At the r²SCAN level, In2SiO5 in Pnnm shows an elastic constant (C11) of 123 GPa, an elastic constant (C12) of 79.8 GPa, an elastic constant (C13) of 87.1 GPa, an elastic constant (C22) of 213 GPa, an elastic constant (C23) of 94.4 GPa and an elastic constant (C33) of 222 GPa.
According to r²SCAN, ScFeAl5 in P4/mmm has an elastic constant (C11) of 200 GPa, an elastic constant (C12) of 26.0 GPa, an elastic constant (C13) of 60.7 GPa, an elastic constant (C33) of 183 GPa, an elastic constant (C44) of 85.3 GPa and an elastic constant (C66) of 61.2 GPa.
According to r²SCAN, Ir2TaGa in I4/mmm has an elastic constant (C11) of 354 GPa, an elastic constant (C12) of 263 GPa, an elastic constant (C13) of 198 GPa, an elastic constant (C33) of 476 GPa, an elastic constant (C44) of 86.6 GPa and an elastic constant (C66) of 203 GPa.
At the r²SCAN level, Na2HPO4 in P21/c shows an elastic constant (C44) of 32.1 GPa, an elastic constant (C55) of 27.8 GPa, an elastic constant (C66) of 31.8 GPa, an elastic constant (C15) of -0.8 GPa, an elastic constant (C25) of 3.9 GPa and an elastic constant (C35) of 5.6 GPa.
According to r²SCAN+rVV10, Mg(XeF2)2(AsF6)2 in Pbam has an elastic constant (C44) of 9.2 GPa, an elastic constant (C55) of 5.9 GPa and an elastic constant (C66) of 9.8 GPa.
At the r²SCAN+rVV10 level, Ag4I3Br in I-42m shows an elastic constant (C11) of 34.9 GPa, an elastic constant (C12) of 32.0 GPa, an elastic constant (C13) of 31.9 GPa, an elastic constant (C33) of 35.1 GPa, an elastic constant (C44) of 5.4 GPa and an elastic constant (C66) of 5.4 GPa.
According to r²SCAN, V2CoNi in P4/mmm has an elastic constant (C11) of 257 GPa, an elastic constant (C12) of 203 GPa, an elastic constant (C13) of 160 GPa, an elastic constant (C33) of 362 GPa, an elastic constant (C44) of 135 GPa and an elastic constant (C66) of 121 GPa.
At the r²SCAN level, Rb2U3O8(IO3)4 in P-1 shows an elastic constant (C24) of -2.7 GPa, an elastic constant (C25) of 7.2 GPa, an elastic constant (C26) of -8.4 GPa, an elastic constant (C34) of -4.9 GPa, an elastic constant (C35) of -1.3 GPa and an elastic constant (C36) of -0.2 GPa.
At the r²SCAN level, SrAg6Al4 in P-6m2 shows an elastic constant (C11) of 119 GPa, an elastic constant (C12) of 78.1 GPa, an elastic constant (C13) of 49.9 GPa, an elastic constant (C33) of 129 GPa and an elastic constant (C44) of 28.2 GPa.
At the r²SCAN+rVV10 level, Tl2O in R-3m shows an elastic constant (C11) of 61.4 GPa, an elastic constant (C12) of 27.6 GPa, an elastic constant (C13) of 16.5 GPa, an elastic constant (C33) of 34.0 GPa, an elastic constant (C44) of 11.6 GPa and an elastic constant (C14) of 3.0 GPa.
At the r²SCAN+U level, TiTa3(PO4)6 in P1 shows an elastic constant (C45) of 0.6 GPa, an elastic constant (C46) of 2.2 GPa and an elastic constant (C56) of 9.4 GPa.
According to r²SCAN+rVV10, Tl3YBi2S6 in C2/m has an elastic constant (C46) of 14.8 GPa.
At the r²SCAN+rVV10 level, C10H11ClO2 in P-1 shows an elastic constant (C44) of 4.7 GPa, an elastic constant (C55) of 2.7 GPa, an elastic constant (C66) of 8.5 GPa, an elastic constant (C14) of -0.5 GPa, an elastic constant (C15) of -1.6 GPa and an elastic constant (C16) of -0.2 GPa.
At the r²SCAN level, Mg4Ag5Au in C2/m shows an elastic constant (C44) of 14.1 GPa, an elastic constant (C55) of 41.9 GPa, an elastic constant (C66) of 51.5 GPa, an elastic constant (C15) of 24.8 GPa, an elastic constant (C25) of -15.3 GPa and an elastic constant (C35) of -9.5 GPa.
At the r²SCAN+U level, FeV3O8 in P-1 shows an elastic constant (C24) of 0.3 GPa, an elastic constant (C25) of 0.1 GPa, an elastic constant (C26) of -10.8 GPa, an elastic constant (C34) of -17.4 GPa, an elastic constant (C35) of 8.3 GPa and an elastic constant (C36) of -13.1 GPa.
According to r²SCAN, LuRhAl in Pnma has an elastic constant (C11) of 168 GPa, an elastic constant (C12) of 110 GPa, an elastic constant (C13) of 79.6 GPa, an elastic constant (C22) of 156 GPa, an elastic constant (C23) of 115 GPa and an elastic constant (C33) of 184 GPa.
According to r²SCAN, La3Ag3In8 in Immm has an elastic constant (C11) of 112 GPa, an elastic constant (C12) of 61.1 GPa, an elastic constant (C13) of 35.7 GPa, an elastic constant (C22) of 90.5 GPa, an elastic constant (C23) of 42.2 GPa and an elastic constant (C33) of 102 GPa.
According to r²SCAN, Ba2InNbO6 in Fm-3m has an elastic constant (C11) of 274 GPa, an elastic constant (C12) of 98.1 GPa and an elastic constant (C44) of 87.0 GPa.
According to r²SCAN, BaMg2PtGe in I4mm has an elastic constant (C11) of 102 GPa, an elastic constant (C12) of 19.8 GPa, an elastic constant (C13) of 47.1 GPa, an elastic constant (C33) of 95.4 GPa, an elastic constant (C44) of 25.1 GPa and an elastic constant (C66) of 20.3 GPa.
At the r²SCAN level, Fe5Co4Ge in C2/m shows an elastic constant (C11) of 317 GPa, an elastic constant (C12) of 133 GPa, an elastic constant (C13) of 114 GPa, an elastic constant (C22) of 364 GPa, an elastic constant (C23) of 71.6 GPa and an elastic constant (C33) of 350 GPa.
At the r²SCAN+rVV10 level, C10H10N2O4 in P21/c shows an elastic constant (C46) of -0.9 GPa.
At the r²SCAN level, Ca2Ag3In2 in C2/m shows an elastic constant (C44) of 29.8 GPa, an elastic constant (C55) of 16.6 GPa, an elastic constant (C66) of 19.8 GPa, an elastic constant (C15) of -1.3 GPa, an elastic constant (C25) of 0.9 GPa and an elastic constant (C35) of 3.3 GPa.
At the r²SCAN+U level, MgV4O10 in P-1 shows an elastic constant (C44) of 51.2 GPa, an elastic constant (C55) of 40.8 GPa, an elastic constant (C66) of 53.1 GPa, an elastic constant (C14) of -0.1 GPa, an elastic constant (C15) of -8.9 GPa and an elastic constant (C16) of 15.9 GPa.
At the r²SCAN level, Sc2PdPtGa4 in Amm2 shows an elastic constant (C44) of 42.5 GPa, an elastic constant (C55) of 71.0 GPa and an elastic constant (C66) of 86.1 GPa.
According to r²SCAN, ZrNF in P21/c has an elastic constant (C46) of -2.2 GPa.
At the r²SCAN level, SrHfGe2O7 in C2 shows an elastic constant (C44) of 70.8 GPa, an elastic constant (C55) of 81.3 GPa, an elastic constant (C66) of 49.9 GPa, an elastic constant (C15) of -4.6 GPa, an elastic constant (C25) of 41.6 GPa and an elastic constant (C35) of 25.2 GPa.
According to r²SCAN+rVV10, C2H6N8O5 in P-1 has an elastic constant (C24) of -6.5 GPa, an elastic constant (C25) of 4.2 GPa, an elastic constant (C26) of 2.3 GPa, an elastic constant (C34) of -3.8 GPa, an elastic constant (C35) of 4.2 GPa and an elastic constant (C36) of 1.4 GPa.
According to r²SCAN, MgZr2Nb in P4/mmm has an elastic constant (C11) of 117 GPa, an elastic constant (C12) of 83.3 GPa, an elastic constant (C13) of 60.9 GPa, an elastic constant (C33) of 84.6 GPa, an elastic constant (C44) of 45.4 GPa and an elastic constant (C66) of 46.8 GPa.
According to r²SCAN+U, mullite-type NdMn2O5 has an elastic constant (C44) of 93.3 GPa, an elastic constant (C55) of 74.2 GPa and an elastic constant (C66) of 75.2 GPa.
According to r²SCAN+rVV10, La6C2N in C2/m has an elastic constant (C46) of 13.7 GPa.
At the r²SCAN level, Sc3Au2Zn in P-3m1 shows an elastic constant (C11) of 170 GPa, an elastic constant (C12) of 79.8 GPa, an elastic constant (C13) of 65.3 GPa, an elastic constant (C33) of 169 GPa, an elastic constant (C44) of 38.2 GPa and an elastic constant (C14) of -14.7 GPa.
According to r²SCAN, Na2UW2O10 in P-1 has an elastic constant (C24) of 1.5 GPa, an elastic constant (C25) of 10.2 GPa, an elastic constant (C26) of 37.9 GPa, an elastic constant (C34) of -4.0 GPa, an elastic constant (C35) of 11.8 GPa and an elastic constant (C36) of 8.6 GPa.